DFT results

compound; symmetry; system; theory; remark; result
TiTeSe2; Pm; +3.6% uniaxial strain along [100]; r²SCAN+D3(BJ); doubtful; maximum first-shell Ti–neighbour separation r_max 3.301 angstrom
TiRu3Al5; Imm2; at 10 GPa; r²SCAN; -; "maximum first-shell Ti–neighbour separation r_max 2.914 angstrom; ΔV/V -6.186 %"
ramsdellite-type titanium dioxide; -; +2.4% uniaxial strain along [001]; HSE; -; "maximum first-shell Ti–neighbour separation r_max 2.070 angstrom; mean ε_trans -0.642 %"
TiAlO3; Pnma; +3% uniaxial strain along [010]; r²SCAN; -; "maximum first-shell Ti–neighbour separation r_max 2.247 angstrom; mean ε_trans -0.796 %"
TiVGe4; F222; +0.8% biaxial strain in the (001) plane; r²SCAN; -; "maximum first-shell Ti–neighbour separation r_max 2.866 angstrom; strain perpendicular to the (001) plane -0.379 %"
Ti5Cu6Al; Immm; -0.8% biaxial strain in the (010) plane; r²SCAN; -; "maximum first-shell Ti–neighbour separation r_max 3.263 angstrom; strain perpendicular to the (010) plane 1.050 %"
Ti2Ru7; Fmmm; +1% uniaxial strain along [001]; r²SCAN; -; "maximum first-shell Ti–neighbour separation r_max 3.216 angstrom; mean ε_trans -0.336 %"
ZrTiTa2N4; Pmm2; +1% biaxial strain in the (001) plane; r²SCAN; -; "maximum first-shell Ti–neighbour separation r_max 2.245 angstrom; strain perpendicular to the (001) plane -0.575 %"
In2Ti2O7; C2/m; +2% biaxial strain in the (001) plane; HSE; -; "maximum first-shell Ti–neighbour separation r_max 1.870 angstrom; strain perpendicular to the (001) plane -2.136 %"
TiSn3S4Se4; Pm; -3% uniaxial strain along [010]; r²SCAN+rVV10; -; "maximum first-shell Ti–neighbour separation r_max 2.637 angstrom; mean ε_trans 0.868 %"
TiNb4; C2/m; -1.6% uniaxial strain along [100]; r²SCAN; -; "maximum first-shell Ti–neighbour separation r_max 3.261 angstrom; mean ε_trans 0.591 %"
Hf3TiN2; Amm2; -; r²SCAN; -; maximum first-shell Ti–neighbour separation r_max 2.121 angstrom
TiAl2; Cmmm; at 3 GPa; r²SCAN; -; "maximum first-shell Ti–neighbour separation r_max 2.963 angstrom; ΔV/V -2.405 %"
TiNi3; Pmmn; at 5 GPa; r²SCAN; -; "maximum first-shell Ti–neighbour separation r_max 2.565 angstrom; ΔV/V -2.269 %"
Ti2NbNi3Cu3Al3; Imm2; at 20 GPa; r²SCAN; -; "maximum first-shell Ti–neighbour separation r_max 2.483 angstrom; ΔV/V -9.074 %"
Ti6CSe2; C2/m; -3.6% biaxial strain in the (001) plane; r²SCAN; -; "maximum first-shell Ti–neighbour separation r_max 2.701 angstrom; strain perpendicular to the (001) plane 3.458 %"
CoTi2S4; C2/m; at 2 GPa; r²SCAN; -; "maximum first-shell Ti–neighbour separation r_max 2.470 angstrom; ΔV/V -1.800 %"
Ti4BC; Imma; -; r²SCAN; -; maximum first-shell Ti–neighbour separation r_max 2.175 angstrom
TiPt2S5Se; Cm; +0.75% uniaxial strain along [100]; r²SCAN+D3(BJ); -; "maximum first-shell Ti–neighbour separation r_max 2.607 angstrom; mean ε_trans -0.146 %"
TiPtTe4; P2/m; at 2 GPa; r²SCAN+D3(BJ); -; "maximum first-shell Ti–neighbour separation r_max 2.766 angstrom; ΔV/V -4.725 %"